| Crystal | Theory | Nearest-neighbor Te distance at the saddle point of the minimum-barrier hop [Å] | Height above the topmost atom of the clean surface at the saddle point of the lowest-barrier hop [Å] | net atomic charge from Bader analysis at the saddle of the easiest hop [e] | abs(ms) of the adatom from Hirshfeld partitioning, saddle point of the lowest-barrier hop [μB] |
|---|---|---|---|---|---|
| isolated Hf atom on a single MoTe2 layer | r2SCAN+rVV10 | 2.74 | 1.82 | 0.88 | 2.03 |